Computed values

TaMoN (P4/nmm), substitutional Ca on the Ta site, site fraction 1/8; r2SCAN; substitution energy: 0.32 eV
BaPd<sub>2</sub>InAl (Cmme), substitutional Sr on the Ba site, site fraction 1/6; PET-OMat-S (machine-learned potential); substitution energy: -0.25 eV
cadmium stannate (Pbam), substitutional Ca on the Sn site, site fraction 1/4; MACE-MPA-0 (machine-learned potential); substitution energy: 0.88 eV
Al<sub>6</sub>C<sub>3</sub>N<sub>2</sub> (R-3m), substitutional Br on the N site, site fraction 1/8; HSE06 (remark: doubtful: the cell isn't fully relaxed); substitution energy: 5.76 eV
strontium yttrium oxide (Cmcm), substitutional Ca on the Sr site, site fraction 1/4; MACE-MPA-0 (machine-learned potential); substitution energy: -0.08 eV
Hg<sub>2</sub>SiS<sub>4</sub> (I-4), substitutional Al on the Hg site (site 2 of 2), site fraction 1/10; r²SCAN+D4; substitution energy: -1.16 eV
In<sub>2</sub>GaAl<sub>3</sub>Sb<sub>6</sub> (Pmm2), substitutional Ge on the Al site (site 1 of 2), site fraction 1/6; r2SCAN (remark: doubtful); substitution energy: 1.29 eV
Mg<sub>3</sub>Ta<sub>6</sub>O<sub>11</sub> (P-3m1), substitutional P on the O site (next to 4 Ta), site fraction 1/22; r2SCAN; substitution energy: 6.60 eV